Formula; Symmetry; System; Method; Remark; Surface formation energy [J/m²]
Si₂CGe(100) surface; No. 115; 5.2 Å film; optB88-vdW; doubtful: it includes the strain energy of another functional's geometry; 1.30
211 MAX phase V₂AlC(11-20) surface; -; 4.3 Å film; r2SCAN; doubtful: it includes the strain energy of another functional's geometry; 2.80
TaWSi4; Cmmm; (010) surface, 11.9 Å film; PBE; doubtful: it includes the strain energy of another functional's geometry; 2.26
ordered InP₀.₅As₀.₅(11-20) surface; No. 160; 8.6 Å film; LDA; doubtful: it includes the strain energy of another functional's geometry; 0.70